Calculated properties

DFT (PBE) predicts that Si4GeC3 (P-43m) (+2% uniaxial strain along [111]) has an average volume per atom of 13 A^3/atom.
DFT (r2SCAN) predicts that CuBi (R-3m) has an average volume per atom of 22 A^3/atom.